When Cu3Al (P4/mmm) is calculated with r2SCAN, the imaginary part of the dielectric constant due to interband transitions at 3 eV is 12 and the imaginary part of the dielectric constant due to interband transitions at 5 eV is 6.8. We ran r2SCAN on W₄Cr (I4/m) and found that its reflectance (λ = 450 nm) is 56 %, its reflectance (λ = 550 nm) is 56 %, its reflectance (λ = 633 nm) is 59 % and its reflectance (λ = 650 nm) is 59 %.